First-principles data

We ran DFT (PBE) on c-sodium tetrathioantimonate (at 1 GPa) (remark: doubtful) and found that its effective mass of electrons is 0.80 m0.
When monoclinic Ga3AlAs2Bi2 (space group #6) (+2% biaxial strain in the (001) plane) is calculated with DFT (PBE), the density of states N(E) averaged over approximately EF ± 0.2 eV is 0.087 states/eV per atom, the ΔE vs. the undeformed cell is 6.658 meV/atom and the ⟨σ∥⟩ (tension positive) is 1.875 GPa.
When rhombohedral ScYAl2O6 (scandium yttrium aluminum oxide) (space group #155) (at 6 GPa) is calculated with DFT (PBEsol), the ΔV/V0 is -2.733 %.
We ran PBE+U on triclinic Mn4Sb2Sn2O13 (space group #1) and found that its maximum spin magnetic moment on a single atom is 4.620 Bohr magnetons.
When trigonal ordered ZnS0.625Se0.375 (space group #156) (+1% biaxial strain in the (0001) plane) is calculated with DFT (PBEsol), the unit cell dimension a is 3.900 Å, the c is 25.11 Å, the ρ is 4.620 g/cm³, the average nearest-neighbor distance is 2.351 Å, the shortest S–X distance (X in the first shell) is 2.317 Å and the longest center-to-vertex distance in the S coordination polyhedron is 2.361 Å.
When Mg2Cd2ZnHgTe6 (space group P1) (C2 order with 75% unlike pairs) is calculated with DFT (LDA), the relative energy taking the C2 atomic ordering with 50% unlike-species pairs as zero is 0.830 meV/atom.
When CuScO2 (space group R3m) is calculated with DFT (PBEsol), the lowest ω_opt(Γ) (< 0 if imaginary) is 91.77 1/cm.
We ran DFT (PBEsol) on orthorhombic Co3NiSi8 (cobalt nickel silicide) (space group #47) (+2% biaxial strain in the (001) plane) and found that its unit cell dimension a is 3.837 Å, its lattice parameter b is 5.430 Å, its c is 7.402 Å, its ρ is 4.955 g/cm³, its average nearest-neighbor distance is 2.303 Å and its shortest Ni–X distance (X in the first shell) is 2.343 Å.
When cubic tungstic oxide (+1% uniaxial strain along [001]) is calculated with rev-vdW-DF2 (remark: without LO-TO splitting), the highest Γ-point phonon frequency is 581 1/cm.
When Li4CuAsF3 (space group P6/mmm) (+0.75% uniaxial strain along [0001]) is calculated with DFT (PBEsol), the volume is 12.7 Å^3/atom.
We ran DFT (PBEsol) on rhombohedral K5CuSb2 (potassium copper antimonide) (space group #166) (remark: doubtful) and found that its directionally averaged hole effective mass (harmonic mean) is 1.042 m0.
We ran PBE+D3(BJ) on trigonal SiSSe (space group #156) and found that its volume is 19.3 Å^3/atom.
When rhombohedral IrNiSi4 (iridium nickel silicide) (space group #166) (at 2.5 GPa) is calculated with DFT (PBEsol), the density of states N(E) averaged over approximately EF ± 0.2 eV is 0.213 states/eV per atom.
When an isolated sheet of ZrPI (+1% biaxial strain in its plane) is calculated with DFT (PBEsol), the effective mass of electrons is 0.60 m0.
When SnSiO4 (space group Cmmm) (+0.5% biaxial strain in the (010) plane) is calculated with rigid-ion Morse (force field), the volume is 10.2 Å^3/atom.
We ran PBE+D3(BJ) on NaInBr4 (space group P3m1) (-1.5% uniaxial strain along [11-20], other dimensions held) (remark: without LO-TO splitting) and found that its highest Γ-point phonon frequency is 184 1/cm.
We ran MACE-MPA-0 (machine-learned potential) on tetragonal HoOs2Sn2 intermetallic (space group #139) and found that its elastic modulus C44 is 36.11 GPa.
We ran PET-MAD-S 1.6+D3(BJ) (machine-learned potential) on β-Ge3N4 (space group P63/m) (+1% uniaxial strain along [1-100]) and found that its volume is 12.3 Å^3/atom.
We ran DFT (PBE) on B2 RuTa and found that its E_form is -0.27 eV atom⁻¹.
When Fe (space group Im-3m) (spins alternating (001) planes) is calculated with rSCAN, the magnetization M is 0.00 μ_B/atom. In the lab, Fe (bcc, Im-3m) shows a saturation moment per atom of 2.219 μB.
We ran DFT (PBE) on KH3F4 (space group R-3c) (+1.5% uniaxial strain along [1-100]) and found that its effective mass of electrons is 0.61 m0.
We ran DFT (LDA) on trigonal RuCu9Al2 intermetallic (space group #164) and found that its calculated electronic band gap is 0.00 eV.
We ran DFT (PBE) on tetragonal aluminum orthoniobate (AlNbO4) (space group #115) (at 8 GPa) and found that its volume is 9.7 Å^3/atom.
When orthorhombic Ti2TaVSi4 (titanium tantalum vanadium silicide) (space group #47) is calculated with DFT (PBEsol), the Debye temperature derived from elastic moduli is 461.8 K.